Computed values

hexagonal Ag1 Nb1 Se2 [P6$_{3}$mc, hexagonal] was studied in r²SCAN, where its net magnetic moment equals 0.0 μB per atom.

tetragonal Mn$_{2}$O$_{6}$Sn [P4$_{2}$/mnm] was studied in r2SCAN+rVV10, where its net magnetic moment equals 0.0 μB per atom.

tetragonal BrIYb [I4/m] was studied in r2SCAN+rVV10, where its net magnetic moment equals 0.0 μB per atom.

tetragonal Ag$_{2}$O$_{4}$TlV [I-42m] was studied in r²SCAN, where its net magnetic moment equals 0.0 μB per atom.

Within r²SCAN, tetragonal GeP$_{4}$Sr$_{2}$ [I-42d] is found to have a net magnetic moment of 0.0 μB per atom.

Within r2SCAN+rVV10, tetragonal BeMnNi$_{2}$ [P4/mmm] is found to have a net magnetic moment of 0.0 μB per atom.

tetragonal cesium strontium bromide [P4/mbm] was studied in r2SCAN+rVV10, where its net magnetic moment equals 0.0 μB per atom.

MgAl2 [I41/amd] was studied in r²SCAN, where its net magnetic moment equals 0.0 μB per atom.